r²SCAN ΔSCF on r²SCAN+rVV10 geometries predicts that a Cl atom (in BCl2; bonded to B; one of 2 alike) of reacted BCl3 (split into BCl2 (on O) and CH3Cl (with CH3 from the slab, with no bond to the surface)) on (101) surface of α-cristobalite SiO$_{2}$ with OCH$_{3}$ at a coverage of 4.9 nm⁻² (at a coverage of 0.61/nm²) (remark: not checked against measurements; other products may be lower) has a Cl 2p3/2 core-electron binding energy shift (ΔCEBE) relative to Cl bound to B in an isolated BCl$_{3}$ molecule of -2.08 eV, an initial-state component of the Cl 2p3/2 binding energy shift with respect to Cl bound to B in gaseous BCl$_{3}$ of -1.27 eV and a final-state relaxation contribution to the Cl 2p3/2 chemical shift from chlorine bonded to boron in the free BCl$_{3}$ molecule of -0.81 eV.